formula; space group; case; theory; surface energy per unit area [J/m2]
NdNiPt2Si; P4mm, #99; (212) surface, NM calculation; r2SCAN; 1.58